Calculated properties

r2SCAN gives Ba2PdPt in P21/m, No. 11 an energy of formation of -0.72 eV/atom.

HSE06 gives LiAc4AgO8 in Cmmm, No. 65 a calculated least direct gap of 2.10 eV, a calculated band gap with spin-orbit coupling of 1.75 eV and a calculated least direct gap with spin-orbit coupling of 2.00 eV.

r2SCAN gives Mg2Ag2In in C2/c, No. 15 a volume of 19.3 Å³/atom.

r2SCAN predicts that Sr2InSn4 in P21/m, No. 11 has a shear modulus of 11.1 GPa, a Young's modulus of 30.2 GPa, a Poisson ratio of 0.36, a density of 5.87 g/cm³, a hydrostatic bulk modulus of 35.0 GPa and a universal anisotropy index of 1.8.

r2SCAN gives La2Pd2Cu in C2/m, No. 12 a width of hyperbolic range of 0.00 eV and a mean interband ε2 from 800 to 2500 nm of 37.

r2SCAN shifted to the HSE06 gap predicts that Bi3InTa4O16 in P1, No. 1 has a refractive index at 589 nm (at 6° from c) of 2.31, a refractive index at 589 nm (nearly perpendicular to the ac plane) of 2.33 and a refractive index at 589 nm (nearly perpendicular to the bc plane) of 2.38.

r2SCAN gives K2NaSbF6 in P21/c, No. 14 a mean Bader charge (K) of 0.90 e, a mean Bader charge (Na) of 0.90 e, a mean Bader charge (Sb) of 2.23 e and a mean Bader charge (F) of -0.82 e.

r2SCAN predicts that GdMg2Ni9 in R-3m, No. 166 has an energy of formation of -0.22 eV/atom.